{"compound": "Ba2TeSe", "space_group": "P4/mmm, No. 123", "method": "RPA@r2SCAN", "energy of mixing from BaTe and BaSe in the Pm-3m structure [meV/atom]": 35.85}
{"compound": "Ba4TeSe3", "space_group": "Im-3m, No. 229", "method": "PET-OMAD-S (machine-learned potential)", "remark": "doubtful: the cell and its end members may not have kept one structure", "energy of mixing from BaTe and BaSe in the Pm-3m structure [meV/atom]": 25.76}